{"compound": "As dangling bond backed by one each of As, Ga and In, with a NH₂ group added, near the interface of Al₂O₃ on As-terminated In₀.₅Ga₀.₅As(001)", "system": "0.9 Å into the In0.5Ga0.5As from interface 1, the upper As-terminated (001) face of In0.5Ga0.5As against Al2O3", "method": "HISS", "remark": "one site in one model; shallow levels aren't counted; a lower structure may be missing; the passivant also bonds to other atoms; its depth differs with its charge", "charge state with the lowest formation energy at every Fermi level in the In₀.₅Ga₀.₅As gap [e]": 0.00}